DFT results

[harmonic transition-state theory on RPBE//rev-vdW-DF2] reaction AlH(hfac)* → Al(hfac)* + H* on Ir(111), hfac: hexafluoroacetylacetonate (remark: a bond is so stretched that an adsorbate may be little more than its pieces; the barrier may be far too high, as the path may not begin at the reactant's lowest pose): log10 of the forward rate constant in s⁻¹ at 200 °C = 4.9, log10 of the forward rate constant in s⁻¹ at 300 °C = 6.2, log10 of the forward rate constant in s⁻¹ at 400 °C = 7.1